Relaxed structures from a DFT study of these cases:
- Cu on In's site with added H near the interface of amorphous HfO2 on amorphous In2O3
- Cu on In's site near the interface of amorphous HfO2 on amorphous In2O3

They can include metastable forms and reference structures, such as a clean host or a free molecule. Learned potentials proposed many of the starting structures, and made any amorphous part.

A periodic cell (CuHHf40In51O158, charge +3, net moment 2 μB), relaxed in r2SCAN:
251
Lattice="11 0 0 0 11 0 0 0 26.2338" pbc="T T T"
O 10.922 9.539 0.017
Hf 5.354 5.503 0.132
O 9.544 7.253 0.331
Hf 7.765 8.244 0.263
O 5.847 9.525 0.276
O 10.95 4.611 0.4
O 1.127 0.895 0.537
In 9.829 0.266 0.612
O 3.784 6.567 0.641
O 7.735 0.932 0.733
In 1.7 5.784 0.765
O 2.738 3.755 0.978
O 2.805 9.735 1.13
In 0.782 2.932 1.322
In 5.763 0.415 1.398
In 4.366 8.401 1.45
O 3.823 1.347 1.589
O 8.71 9.515 1.7
O 9.946 2.024 1.848
O 6.67 7.591 1.949
In 10.68 8.491 1.947
In 7.977 2.892 1.958
O 5.595 4.777 1.968
O 1.413 7.391 2.219
In 2.171 0.234 2.44
O 6.138 2.145 2.623
In 4.246 3.186 2.633
O 1.005 4.877 2.855
O 8.275 4.712 3.101
O 0.245 10.308 3.136
O 1.389 2.05 3.255
O 5.688 10.28 3.289
In 6.548 6.021 3.363
In 7.483 9.111 3.374
O 4.274 7.639 3.454
In 10.162 5.497 3.583
O 9.777 7.59 3.708
In 2.423 6.579 3.823
In 10.356 1.482 3.878
O 8.322 1.962 4.034
O 3.515 4.63 4.118
In 6.401 1.012 4.539
O 2.744 10.665 4.513
O 4.374 2.103 4.6
In 1.606 3.699 4.583
O 10.448 3.555 4.789
O 7.022 7.576 4.782
In 4.296 9.179 4.907
O 7.917 10.358 5.023
In 0.885 9.728 5.087
In 8.276 3.705 5.275
O 6.404 5.016 5.254
O 2.328 8.161 5.384
O 1.312 5.694 5.535
O 10.799 0.599 5.709
O 9.189 5.635 5.68
In 8.968 7.69 5.72
In 4.778 3.826 5.754
In 3.264 1.012 6.111
O 6.782 2.476 6.143
O 5.151 10.842 6.187
O 1.891 2.692 6.407
O 10.436 8.999 6.505
In 6.144 6.547 6.732
In 9.081 10.723 6.658
In 10.798 4.96 6.881
O 4.72 8.137 6.85
In 2.654 6.775 7
O 4.284 5.386 7.19
O 4.288 2.515 7.395
O 7.537 8.18 7.402
In 0.418 1.716 7.534
O 9.769 3.203 7.536
O 2.008 10.995 7.623
In 5.888 9.635 7.813
In 6.123 1.64 7.897
O 7.532 0.027 8.136
O 1.622 5.066 8.126
O 10.23 6.515 8.198
O 10.259 0.204 8.389
O 7.203 5.606 8.428
In 3.01 3.658 8.529
In 0.516 9.377 8.553
O 1.845 7.746 8.656
In 8.508 7.258 9.031
O 4.864 0.469 9.191
O 1.549 2.262 9.375
In 8.783 3.6 9.382
O 6.776 2.835 9.463
In 2.768 0.454 9.643
In 0.72 6.075 9.692
O 9.706 8.976 9.68
H 2.979 7.636 9.879
In 6.095 4.899 9.994
In 8.827 10.988 9.965
O 5.838 9.159 10.067
O 4.279 3.885 10.217
O 10.396 4.525 10.228
O 1.468 10.036 10.391
O 9.38 1.937 10.654
O 6.767 9.891 10.656
O 3.318 7.458 10.805
In 5.288 1.911 10.946
O 7.971 7.318 11.011
In 0.376 2.863 11.135
O 7.661 4.449 11.39
O 0.427 7.171 11.422
O 3.437 1.242 11.487
O 1.691 4.74 11.486
Cu 5.016 7.999 11.511
O 5.468 6.122 11.607
In 9.645 8.319 11.78
In 1.866 8.675 11.888
In 3.642 5.147 12.013
O 8.907 10.311 12.004
O 6.81 1.192 12.096
In 8.26 2.74 12.458
In 7.448 6.18 12.684
O 0.821 1.534 12.785
In 0.081 5.537 12.84
O 10.209 3.686 12.912
O 4.549 3.483 13.051
O 5.925 8.566 13.06
In 7.051 10.335 13.14
In 2.878 2.209 13.256
O 0.224 9.071 13.256
O 9.401 6.873 13.375
O 3.202 8.906 13.451
In 10.257 10.884 13.533
O 9.186 1.585 14.01
O 3.864 5.97 14.034
O 7.161 3.403 14.225
O 1.625 3.806 14.174
O 6.487 6.04 14.512
O 3.615 0.861 14.615
Hf 0.071 2.599 14.605
O 8.846 9.383 14.587
O 0.698 6.308 14.691
Hf 4.586 7.963 14.709
Hf 5.387 4.216 14.827
In 2.223 10.278 14.769
O 6.852 0.298 15.051
Hf 10.405 7.941 15.131
O 0.501 0.475 15.166
Hf 2.381 5.43 15.479
Hf 7.923 2.133 15.667
O 9.637 3.564 15.681
O 6.294 8.418 15.697
O 1.207 8.702 15.686
O 3.579 3.78 15.869
O 3.88 9.615 16.025
Hf 4.909 0.542 16.204
O 9.147 6.436 16.198
O 5.885 2.507 16.287
O 3.392 7.082 16.257
Hf 8.057 9.956 16.445
Hf 7.138 6.771 16.467
O 9.139 0.711 16.559
O 0.887 2.424 16.583
O 5.733 5.252 16.69
O 9.965 9.12 16.864
Hf 9.363 4.674 17.317
O 1.768 5.01 17.348
Hf 0.116 0.736 17.392
Hf 2.319 8.447 17.369
O 6.271 10.659 17.439
O 8.038 3.142 17.531
O 3.635 1.086 17.607
Hf 2.567 3.065 17.642
O 7.705 8.288 17.742
O 1.49 10.314 17.85
Hf 6.254 3.92 18.045
O 0.71 7.42 18.121
O 7.644 5.563 18.264
O 4.399 3.376 18.531
O 10.621 4.418 18.775
O 8.517 10.268 18.792
O 1.496 1.607 18.926
Hf 9.99 8.557 18.863
O 10.075 1.517 19.006
Hf 6.58 9.608 19.112
O 3.18 8.965 19.197
Hf 2.922 0.074 19.376
Hf 1.228 5.779 19.372
O 5.818 7.789 19.444
O 2.128 3.831 19.61
O 3.169 6.21 19.589
O 9.039 7.172 19.899
O 4.971 10.679 19.868
Hf 0.236 2.879 20.119
O 6.109 4.443 20.096
Hf 7.125 6.368 20.269
O 10.536 9.874 20.26
Hf 8.944 0.54 20.395
Hf 4.083 3.605 20.502
O 7.207 1.75 20.555
O 0.487 7.397 20.638
Hf 4.03 7.599 20.574
O 3.663 1.638 20.772
O 7.195 10.186 21.033
O 0.307 4.881 21.171
O 1.957 10.673 21.208
O 9.585 2.438 21.312
O 8.441 5.089 21.293
Hf 5.631 0.721 21.506
O 5.483 6.616 21.63
Hf 7.466 3.431 21.811
Hf 0.86 9.05 21.764
O 3.208 4.682 21.938
Hf 9.89 6.502 21.852
O 1.092 2.412 21.968
O 7.816 7.547 22.001
O 5.381 2.809 22.126
O 2.77 7.959 22.106
O 9.328 0.08 22.344
O 10.017 8.492 22.658
O 4.276 10.858 22.704
Hf 2.498 1.022 22.797
Hf 8.051 9.527 22.88
Hf 1.325 4.411 23.005
O 6.507 4.726 23.226
Hf 10.251 1.721 23.253
O 0.537 6.385 23.273
O 6.793 0.275 23.479
O 8.243 2.729 23.48
Hf 4.457 4.356 23.549
Hf 6.628 6.731 23.49
O 6.206 8.764 23.689
O 0.838 0.523 23.793
O 2.988 2.794 23.782
O 9.05 6.284 23.932
O 1.174 8.965 23.859
O 10.777 3.589 23.994
Hf 2.655 7.274 24.093
O 4.69 6.332 24.211
O 2.546 5.213 24.421
Hf 5.062 10.28 24.526
Hf 10.474 7.858 24.722
O 3.172 0.412 24.831
O 8.618 9.044 24.815
O 3.555 8.891 24.95
O 9.367 1.071 24.986
Hf 7.44 1.744 25.065
In 9.411 4.675 25.249
O 4.96 3.799 25.45
Hf 1.811 10.099 25.548
O 5.504 1.105 25.555
O 6.869 6.608 25.629
O 1.276 7.321 25.645
In 3.519 2.224 25.854
O 7.879 3.553 26.125

A periodic cell (CuHHf40In51O158, charge +2, net moment 1 μB), relaxed in r2SCAN:
251
Lattice="11 0 0 0 11 0 0 0 26.2338" pbc="T T T"
O 10.89 9.52 0.02
Hf 7.723 8.182 0.209
Hf 5.534 5.519 0.277
O 9.524 7.192 0.276
O 5.845 9.507 0.266
O 10.973 4.588 0.412
In 9.84 0.263 0.626
O 1.078 0.857 0.576
In 1.782 5.713 0.583
O 3.858 6.489 0.561
O 7.739 0.901 0.745
O 2.717 3.703 0.999
O 2.791 9.69 1.14
In 5.737 0.38 1.39
In 0.762 2.923 1.403
In 4.338 8.329 1.422
O 3.786 1.297 1.599
O 6.499 7.268 1.675
O 8.658 9.375 1.684
O 9.912 2.01 1.9
In 10.699 8.36 1.896
In 7.938 2.877 2.029
O 5.591 4.638 2.057
O 1.461 7.258 2.095
In 2.133 0.171 2.467
O 6.11 2.052 2.656
In 4.205 3.098 2.679
O 0.999 4.768 2.908
O 0.197 10.209 3.084
O 8.24 4.69 3.162
O 5.614 10.2 3.244
O 1.362 1.969 3.301
In 7.449 9.166 3.323
In 6.459 5.968 3.417
O 4.264 7.517 3.412
In 10.161 5.383 3.643
O 9.954 7.489 3.736
In 2.376 6.456 3.761
In 10.301 1.437 3.921
O 8.265 1.953 4.094
O 3.508 4.529 4.163
O 2.671 10.568 4.528
In 6.345 0.949 4.572
O 4.341 1.995 4.648
In 1.585 3.615 4.645
O 7.065 7.591 4.551
O 10.423 3.458 4.822
In 4.239 9.062 4.873
In 0.775 9.582 5.035
O 7.86 10.373 4.989
O 2.243 8.053 5.266
In 8.266 3.641 5.402
O 6.386 5.007 5.366
O 1.274 5.595 5.566
In 8.885 7.586 5.625
O 10.719 0.477 5.711
In 4.782 3.706 5.804
O 9.217 5.56 5.752
In 3.202 0.881 6.142
O 6.704 2.413 6.208
O 5.09 10.686 6.211
O 1.846 2.596 6.448
O 10.323 8.893 6.489
O 4.61 7.928 6.709
In 8.983 10.598 6.678
In 2.615 6.721 6.945
In 10.785 4.901 6.987
In 6.027 6.346 7.01
O 4.182 5.211 7.228
O 7.524 7.887 7.256
In 0.32 1.644 7.52
O 4.218 2.353 7.466
O 9.649 3.136 7.496
O 1.89 10.946 7.645
In 6.034 1.435 7.899
In 5.683 9.392 7.944
O 1.553 5.013 8.167
O 7.42 10.811 8.164
O 10.138 0.162 8.398
O 1.58 7.692 8.44
In 2.97 3.613 8.53
O 10.076 6.226 8.536
In 0.405 9.36 8.55
O 7.222 5.258 8.573
O 4.719 0.058 9.057
In 8.252 7.205 9.106
In 8.602 3.558 9.329
O 1.452 2.226 9.376
O 5.837 7.873 9.363
In 2.652 0.426 9.633
O 6.623 2.504 9.6
O 9.582 8.891 9.634
In 0.92 6.108 9.807
In 8.704 10.884 9.985
O 10.265 4.582 10.088
O 4.018 4.22 10.195
In 5.973 4.681 10.157
H 3.679 7.383 10.218
O 1.401 9.972 10.398
O 9.312 1.937 10.63
O 2.957 7.113 10.807
In 5.545 0.876 10.891
O 6.537 9.945 10.997
In 0.303 2.897 11.098
O 8.03 7.275 11.132
Cu 5.921 8.19 11.167
O 3.575 1.235 11.353
O 7.606 4.4 11.44
O 1.564 4.698 11.507
O 5.535 6.322 11.53
O 0.404 7.155 11.509
In 9.683 8.309 11.792
In 1.909 8.644 11.892
In 3.582 5.363 11.971
O 9.031 10.325 11.997
O 6.794 1.202 12.44
In 8.243 2.71 12.473
O 0.925 1.597 12.756
In 7.428 6.129 12.754
O 10.189 3.692 12.856
In 0.081 5.543 12.942
O 6.011 8.457 13.006
In 2.993 2.291 13.082
O 4.485 3.748 13.121
In 7.173 10.246 13.196
O 0.254 9.07 13.28
O 9.385 6.877 13.444
O 3.261 9.112 13.378
In 10.335 10.914 13.517
O 3.567 6.269 13.891
O 9.256 1.603 14.029
O 1.621 3.909 14.169
O 7.24 3.459 14.283
O 6.29 6.048 14.501
O 3.673 0.997 14.567
Hf 0.14 2.637 14.59
Hf 4.56 8.005 14.574
O 8.87 9.45 14.588
In 2.265 10.398 14.719
O 0.629 6.323 14.825
Hf 5.427 4.154 14.882
O 6.906 0.312 15.109
Hf 10.409 7.984 15.144
O 0.543 0.539 15.164
Hf 2.394 5.497 15.464
O 6.309 8.469 15.547
Hf 7.979 2.127 15.675
O 9.703 3.585 15.683
O 1.227 8.807 15.665
O 3.591 3.855 15.885
O 3.878 9.694 15.994
Hf 4.931 0.574 16.183
O 9.039 6.45 16.167
O 3.464 7.135 16.245
O 5.913 2.519 16.297
Hf 7.062 6.818 16.448
Hf 8.055 9.971 16.47
O 9.19 0.711 16.596
O 0.949 2.481 16.572
O 5.75 5.236 16.727
O 9.909 9.014 16.899
Hf 9.363 4.727 17.285
Hf 2.379 8.527 17.3
Hf 0.149 0.826 17.409
O 1.816 5.068 17.365
O 8.075 3.17 17.52
O 6.286 10.741 17.47
O 3.63 1.107 17.587
Hf 2.604 3.131 17.646
O 7.509 8.338 17.694
O 1.413 10.337 17.92
Hf 6.294 3.926 18.082
O 0.799 7.46 18.076
O 7.649 5.592 18.283
O 4.43 3.385 18.557
O 10.638 4.48 18.745
O 8.56 10.246 18.813
O 1.513 1.676 18.934
Hf 10.161 8.617 18.931
O 10.085 1.577 19.019
O 3.217 9.029 19.145
Hf 6.593 9.665 19.122
Hf 1.264 5.828 19.328
Hf 2.935 0.136 19.378
O 5.822 7.863 19.47
O 2.147 3.889 19.621
O 3.202 6.237 19.606
O 9.059 7.268 19.858
O 4.972 10.734 19.895
Hf 0.241 2.952 20.12
O 6.13 4.48 20.112
Hf 7.151 6.425 20.225
O 10.568 9.99 20.328
Hf 8.961 0.58 20.407
Hf 4.097 3.676 20.526
Hf 4.035 7.67 20.541
O 7.218 1.813 20.561
O 0.485 7.516 20.559
O 3.675 1.704 20.779
O 7.206 10.259 21.045
O 0.308 4.956 21.149
O 1.989 10.735 21.216
O 9.595 2.497 21.323
O 8.452 5.155 21.278
Hf 5.637 0.787 21.516
O 5.479 6.638 21.557
Hf 7.471 3.496 21.822
Hf 9.912 6.562 21.828
Hf 0.888 9.124 21.784
O 1.108 2.49 21.971
O 3.209 4.728 21.984
O 7.818 7.6 21.983
O 5.388 2.858 22.141
O 2.785 8.061 22.072
O 9.309 0.151 22.37
O 10.025 8.547 22.644
O 4.283 10.941 22.73
Hf 2.498 1.085 22.812
Hf 8.052 9.578 22.883
Hf 1.328 4.473 22.999
O 6.493 4.779 23.214
O 0.657 6.492 23.171
Hf 10.248 1.795 23.269
Hf 6.526 6.8 23.393
O 6.803 0.322 23.521
O 8.229 2.781 23.504
Hf 4.462 4.401 23.605
O 6.178 8.832 23.647
O 0.827 0.595 23.781
O 3.015 2.83 23.814
O 9.211 6.3 23.889
O 1.175 9.043 23.855
O 10.768 3.672 23.983
Hf 2.647 7.315 24.041
O 4.606 6.422 24.052
O 2.499 5.24 24.496
Hf 5.048 10.319 24.534
Hf 10.476 7.891 24.691
O 8.599 9.043 24.802
O 3.149 0.439 24.865
O 3.546 8.921 24.94
O 9.384 1.138 25.017
Hf 7.452 1.777 25.092
In 9.407 4.742 25.299
O 6.915 6.575 25.448
O 4.977 3.89 25.508
O 5.498 1.147 25.581
O 1.273 7.363 25.609
Hf 1.805 10.105 25.578
In 3.546 2.255 25.874
O 7.86 3.602 26.185

A periodic cell (CuHHf40In51O158, charge +1), relaxed in r2SCAN:
251
Lattice="11 0 0 0 11 0 0 0 26.2338" pbc="T T T"
O 10.914 9.502 0.036
Hf 5.372 5.523 0.172
Hf 7.747 8.226 0.248
O 5.868 9.505 0.237
O 9.534 7.19 0.278
O 0.009 4.59 0.4
In 9.848 0.245 0.603
O 1.118 0.848 0.554
O 7.751 0.894 0.733
O 3.808 6.587 0.666
In 1.735 5.786 0.779
O 2.753 3.737 0.982
O 2.843 9.695 1.137
In 5.762 0.389 1.38
In 0.802 2.917 1.376
O 3.816 1.321 1.592
In 4.425 8.395 1.577
O 8.692 9.406 1.714
O 9.951 1.986 1.854
O 6.589 7.493 1.89
In 7.982 2.86 1.991
O 5.594 4.711 1.968
In 10.67 8.419 1.983
O 1.43 7.351 2.246
In 2.174 0.177 2.461
O 6.132 2.09 2.626
In 4.233 3.156 2.666
O 8.368 4.758 2.836
O 1.053 4.813 2.873
O 0.234 10.239 3.137
O 5.644 10.178 3.178
O 1.403 1.987 3.266
In 6.659 5.879 3.338
In 7.427 9.021 3.366
O 4.236 7.625 3.544
In 10.185 5.345 3.625
O 9.835 7.458 3.736
In 10.333 1.413 3.874
In 2.41 6.524 3.886
O 8.296 1.989 4.068
O 3.538 4.585 4.162
In 6.366 0.944 4.514
O 2.705 10.591 4.512
O 4.332 2.073 4.605
In 1.638 3.632 4.629
O 10.483 3.428 4.742
O 7.067 7.443 4.716
O 7.905 10.354 4.893
In 4.269 9.129 5.027
In 0.864 9.669 5.124
O 6.507 4.829 5.229
O 2.292 8.098 5.461
In 8.371 3.491 5.573
O 1.311 5.603 5.588
O 10.704 0.493 5.692
O 9.256 5.455 5.705
In 9.017 7.496 5.723
In 4.846 3.684 5.831
In 3.217 0.94 6.107
O 5.109 10.846 6.074
O 6.74 2.303 6.234
O 1.852 2.585 6.437
O 10.398 8.899 6.491
In 6.138 6.415 6.629
In 8.989 10.542 6.618
O 4.734 8.036 6.855
In 10.837 4.872 7.019
O 4.351 5.3 7.124
In 2.689 6.71 7.074
O 7.605 7.75 7.337
O 9.664 3.066 7.426
In 0.336 1.575 7.511
O 4.28 2.345 7.523
O 1.859 10.881 7.547
In 6.002 1.122 7.767
O 7.41 10.498 8.024
O 1.683 4.995 8.164
O 10.334 6.558 8.185
O 10.107 0.102 8.371
In 5.834 9.084 8.379
O 7.42 5.031 8.451
In 3.026 3.545 8.637
In 0.341 9.164 8.578
O 1.859 7.686 8.732
In 8.493 6.95 9.048
O 4.628 10.835 8.958
In 8.571 3.365 9.34
O 1.503 2.162 9.363
In 2.603 0.297 9.545
O 6.991 1.712 9.545
O 5.917 7.318 9.542
O 9.527 8.843 9.674
In 0.748 5.987 9.757
O 10.344 4.37 9.886
In 8.609 10.879 9.903
In 6.031 5.162 9.991
O 4.178 4.345 10.144
H 3.075 7.383 10.146
O 1.273 9.978 10.42
O 6.438 9.61 10.569
O 9.411 1.789 10.737
In 5.542 0.576 10.799
In 0.274 2.922 11.065
O 8.216 6.886 11.081
O 3.283 7.345 11.105
O 3.596 1.109 11.246
O 7.518 4.142 11.222
Cu 5.934 7.966 11.277
O 1.642 4.71 11.48
O 0.404 7.127 11.463
O 5.691 6.197 11.847
In 9.62 8.242 11.784
In 1.841 8.654 11.912
In 3.647 5.364 11.978
O 8.891 10.238 11.993
O 6.666 0.963 12.435
In 8.114 2.503 12.366
O 0.939 1.652 12.712
O 10.114 3.752 12.839
In 7.716 5.727 12.756
In 3.049 2.168 12.959
In 0.178 5.531 12.968
O 5.87 8.589 13.032
O 4.405 3.692 13.106
In 10.417 0.046 13.217
O 0.153 9.114 13.258
In 7.193 10.169 13.365
O 9.456 6.857 13.475
O 3.111 9.098 13.479
O 9.215 1.588 13.961
O 7.136 3.412 14.099
O 3.904 6.106 14.088
O 1.501 4.02 14.213
O 3.634 1.008 14.566
Hf 0.074 2.686 14.568
O 6.735 5.922 14.572
O 0.766 6.504 14.733
Hf 4.467 8.084 14.653
O 8.733 9.344 14.698
Hf 5.369 4.284 14.813
In 2.203 10.449 14.804
O 0.454 0.568 15.071
Hf 10.403 8.055 15.14
O 6.881 0.378 15.164
Hf 2.388 5.523 15.508
Hf 7.924 2.233 15.607
O 9.632 3.661 15.634
O 6.16 8.418 15.676
O 1.184 8.859 15.707
O 3.551 3.866 15.892
O 3.849 9.764 16.026
Hf 4.9 0.621 16.185
O 5.878 2.638 16.231
O 9.209 6.561 16.276
O 3.341 7.215 16.269
Hf 7.122 6.85 16.413
Hf 8.076 10.113 16.522
O 9.133 0.865 16.578
O 0.873 2.468 16.561
O 5.657 5.385 16.69
O 10.027 9.372 16.916
Hf 9.364 4.763 17.294
Hf 0.09 0.784 17.374
O 1.736 5.088 17.363
Hf 2.271 8.54 17.374
O 8.007 3.253 17.468
O 6.215 10.712 17.47
O 3.647 1.18 17.605
Hf 2.549 3.135 17.628
O 7.742 8.386 17.711
O 1.525 10.425 17.849
Hf 6.219 4.027 17.999
O 0.671 7.507 18.138
O 7.62 5.643 18.235
O 4.38 3.458 18.526
O 10.596 4.468 18.775
Hf 9.939 8.623 18.835
O 8.467 10.368 18.8
O 1.488 1.68 18.92
O 10.079 1.55 19.015
Hf 6.55 9.66 19.121
O 3.166 9.03 19.2
Hf 2.915 0.146 19.371
Hf 1.206 5.838 19.377
O 5.815 7.828 19.414
O 2.115 3.896 19.613
O 3.147 6.271 19.596
O 9.029 7.209 19.89
O 4.953 10.718 19.898
Hf 0.23 2.931 20.116
O 6.107 4.486 20.079
Hf 7.12 6.407 20.251
O 10.504 9.901 20.252
Hf 8.933 0.594 20.408
Hf 4.075 3.652 20.5
O 7.196 1.783 20.565
Hf 4.021 7.661 20.559
O 0.49 7.426 20.666
O 3.651 1.691 20.77
O 7.182 10.217 21.044
O 0.291 4.92 21.175
O 1.935 10.723 21.198
O 9.575 2.482 21.309
O 8.431 5.126 21.28
Hf 5.624 0.757 21.53
O 5.476 6.667 21.605
Hf 7.454 3.469 21.807
Hf 0.85 9.091 21.767
O 3.197 4.712 21.949
Hf 9.88 6.536 21.852
O 1.083 2.462 21.972
O 7.813 7.58 21.995
O 5.371 2.843 22.123
O 2.767 8.009 22.096
O 9.319 0.115 22.347
O 10.012 8.526 22.661
O 4.258 10.897 22.714
Hf 2.478 1.05 22.81
Hf 8.044 9.555 22.881
Hf 1.305 4.44 23.015
O 6.489 4.755 23.204
Hf 10.235 1.768 23.258
O 0.546 6.42 23.277
O 6.78 0.288 23.48
O 8.207 2.717 23.46
Hf 6.608 6.755 23.47
Hf 4.443 4.378 23.564
O 6.195 8.786 23.668
O 0.814 0.562 23.775
O 2.989 2.807 23.796
O 9.061 6.299 23.91
O 1.169 8.995 23.861
O 10.737 3.643 23.991
Hf 2.649 7.29 24.078
O 4.671 6.363 24.185
O 2.537 5.227 24.431
Hf 5.054 10.284 24.532
Hf 10.477 7.873 24.72
O 8.607 9.051 24.818
O 3.15 0.416 24.852
O 3.554 8.902 24.918
O 9.373 1.088 24.987
Hf 7.45 1.762 25.081
In 9.417 4.759 25.331
O 4.962 3.834 25.459
O 5.504 1.12 25.558
O 6.878 6.589 25.586
O 1.294 7.342 25.65
Hf 1.828 10.07 25.593
In 3.535 2.228 25.868
O 7.902 3.541 26.123

A periodic cell (CuHHf40In51O158, charge +1), relaxed in r2SCAN:
251
Lattice="11 0 0 0 11 0 0 0 26.2338" pbc="T T T"
O 10.899 9.516 0.032
Hf 7.722 8.183 0.235
Hf 5.487 5.55 0.275
O 9.525 7.2 0.299
O 5.848 9.512 0.261
O 10.969 4.586 0.411
In 9.845 0.257 0.628
O 1.088 0.864 0.561
O 3.819 6.528 0.573
O 7.749 0.882 0.738
In 1.752 5.736 0.685
O 2.72 3.715 0.993
O 2.805 9.715 1.135
In 5.749 0.385 1.391
In 0.769 2.92 1.381
In 4.343 8.351 1.466
O 3.798 1.311 1.597
O 6.47 7.299 1.695
O 8.654 9.374 1.709
O 9.916 2.009 1.879
In 10.688 8.389 1.934
In 7.949 2.895 2.02
O 5.569 4.672 2.054
O 1.471 7.333 2.136
In 2.143 0.191 2.465
O 6.118 2.071 2.633
In 4.207 3.117 2.681
O 1.018 4.828 2.881
O 8.266 4.75 3.019
O 0.192 10.257 3.088
O 5.626 10.207 3.236
O 1.378 2.002 3.275
In 6.518 5.956 3.417
O 4.241 7.556 3.446
In 7.457 9.164 3.366
In 10.15 5.397 3.618
In 2.362 6.504 3.812
O 9.971 7.514 3.771
In 10.307 1.455 3.899
O 8.267 2.004 4.085
O 3.509 4.542 4.168
O 2.675 10.601 4.516
In 6.35 0.975 4.563
O 4.363 2.009 4.642
In 1.581 3.649 4.637
O 7.113 7.572 4.577
O 10.436 3.471 4.756
In 4.228 9.088 4.907
O 7.858 10.424 4.987
In 0.782 9.639 5.051
O 2.232 8.101 5.318
O 6.413 4.987 5.363
In 8.314 3.599 5.495
O 1.284 5.624 5.563
O 10.711 0.527 5.702
O 9.206 5.536 5.681
In 8.933 7.572 5.7
In 4.785 3.724 5.804
In 3.212 0.905 6.145
O 6.716 2.39 6.222
O 5.082 10.691 6.218
O 1.854 2.609 6.425
O 10.325 8.962 6.48
O 4.621 7.931 6.71
In 8.976 10.644 6.682
In 10.766 4.982 6.998
In 6.045 6.354 7.002
In 2.629 6.751 6.992
O 4.204 5.226 7.231
O 7.501 7.924 7.273
O 9.632 3.169 7.445
In 0.338 1.666 7.516
O 4.224 2.378 7.465
O 1.892 10.951 7.618
In 6.032 1.445 7.918
In 5.689 9.388 7.966
O 1.572 5.045 8.146
O 7.418 10.819 8.178
O 10.133 6.52 8.263
O 10.146 0.191 8.388
In 2.976 3.639 8.544
O 1.685 7.745 8.526
In 0.393 9.332 8.535
O 7.264 5.265 8.557
O 4.717 0.073 9.06
In 8.343 7.195 9.064
O 1.484 2.226 9.361
In 8.66 3.561 9.36
O 5.745 7.868 9.382
In 2.647 0.421 9.62
O 6.643 2.513 9.607
In 0.74 6.105 9.724
O 9.588 8.94 9.658
In 8.719 10.903 9.991
O 10.376 4.452 10.065
In 6.011 4.686 10.137
O 4.059 4.204 10.196
H 3.704 7.413 10.242
O 1.369 10.002 10.4
O 9.302 1.899 10.656
In 5.537 0.88 10.9
O 3.021 7.137 10.875
O 6.505 9.931 11.012
In 0.322 2.901 11.11
O 8.06 7.252 11.09
Cu 5.912 8.171 11.176
O 3.562 1.212 11.365
O 7.649 4.387 11.43
O 5.575 6.294 11.54
O 0.396 7.149 11.47
O 1.607 4.689 11.563
In 9.684 8.316 11.79
In 1.91 8.642 11.85
In 3.603 5.356 11.96
O 9.011 10.315 12.019
O 6.788 1.196 12.448
In 8.257 2.693 12.479
In 7.464 6.119 12.732
O 0.913 1.58 12.764
O 10.195 3.686 12.922
In 0.102 5.534 12.914
O 6.022 8.43 13.02
In 2.988 2.286 13.086
O 4.503 3.717 13.116
In 7.164 10.236 13.195
O 0.27 9.066 13.273
O 9.407 6.876 13.437
O 3.247 9.065 13.389
In 10.348 10.911 13.505
O 3.675 6.19 13.944
O 9.25 1.579 14.044
O 1.646 3.867 14.207
O 7.236 3.426 14.286
O 6.387 6.011 14.509
O 3.67 0.977 14.568
Hf 0.136 2.629 14.598
Hf 4.562 7.99 14.581
O 8.877 9.421 14.604
In 2.262 10.376 14.708
O 0.669 6.322 14.794
Hf 5.433 4.16 14.863
O 6.904 0.29 15.116
Hf 10.419 7.968 15.142
O 0.544 0.523 15.173
Hf 2.409 5.473 15.469
O 6.296 8.443 15.569
Hf 7.976 2.112 15.684
O 9.699 3.558 15.714
O 1.224 8.799 15.677
O 3.608 3.835 15.906
O 3.873 9.685 16.004
Hf 4.93 0.562 16.183
O 9.074 6.434 16.182
O 5.912 2.51 16.301
O 3.451 7.128 16.254
Hf 7.082 6.799 16.441
Hf 8.065 9.955 16.473
O 9.188 0.695 16.609
O 0.949 2.463 16.593
O 5.742 5.245 16.726
O 9.921 9.004 16.91
Hf 9.366 4.708 17.302
Hf 2.381 8.519 17.305
Hf 0.15 0.804 17.41
O 1.821 5.051 17.371
O 8.065 3.157 17.537
O 6.287 10.724 17.475
O 3.633 1.088 17.595
Hf 2.611 3.111 17.647
O 7.523 8.323 17.7
O 1.415 10.321 17.939
Hf 6.285 3.923 18.071
O 0.805 7.445 18.09
O 7.65 5.583 18.285
O 4.437 3.358 18.568
O 10.645 4.463 18.758
O 8.566 10.232 18.823
O 1.521 1.654 18.95
Hf 10.166 8.601 18.936
O 10.092 1.561 19.023
Hf 6.599 9.648 19.121
O 3.223 9.01 19.159
Hf 1.274 5.811 19.334
Hf 2.94 0.117 19.386
O 5.827 7.847 19.485
O 2.156 3.873 19.624
O 3.21 6.225 19.619
O 9.067 7.25 19.866
O 4.981 10.718 19.901
Hf 0.253 2.933 20.122
O 6.134 4.469 20.113
Hf 7.154 6.41 20.235
O 10.573 9.97 20.339
Hf 8.97 0.562 20.411
Hf 4.108 3.652 20.532
O 7.229 1.793 20.57
O 0.492 7.5 20.576
Hf 4.041 7.655 20.561
O 3.677 1.683 20.794
O 7.214 10.239 21.049
O 0.32 4.942 21.154
O 1.997 10.711 21.228
O 9.608 2.479 21.325
O 8.46 5.139 21.284
Hf 5.65 0.765 21.524
O 5.488 6.626 21.581
Hf 7.479 3.479 21.822
Hf 9.917 6.549 21.836
Hf 0.894 9.104 21.801
O 1.117 2.473 21.977
O 3.221 4.712 21.98
O 7.828 7.585 21.99
O 5.4 2.84 22.144
O 2.788 8.032 22.096
O 9.317 0.135 22.375
O 10.029 8.532 22.66
O 4.291 10.919 22.732
Hf 2.515 1.071 22.814
Hf 8.058 9.563 22.89
Hf 1.338 4.461 23.001
O 6.504 4.763 23.218
O 0.641 6.47 23.189
Hf 10.261 1.777 23.267
Hf 6.556 6.781 23.416
O 6.809 0.304 23.517
O 8.242 2.759 23.497
Hf 4.468 4.398 23.609
O 6.185 8.814 23.651
O 0.842 0.57 23.781
O 3.028 2.819 23.814
O 9.188 6.29 23.9
O 1.175 9.017 23.877
O 10.777 3.655 23.985
O 4.635 6.41 24.097
Hf 2.651 7.297 24.076
O 2.523 5.228 24.472
Hf 5.057 10.304 24.544
Hf 10.475 7.876 24.715
O 8.596 9.033 24.815
O 3.164 0.439 24.865
O 3.545 8.92 24.944
O 9.399 1.117 25.011
Hf 7.465 1.76 25.092
In 9.409 4.723 25.294
O 4.98 3.896 25.517
O 6.921 6.567 25.478
O 5.509 1.145 25.574
O 1.262 7.321 25.625
Hf 1.81 10.116 25.577
In 3.559 2.259 25.876
O 7.879 3.566 26.161
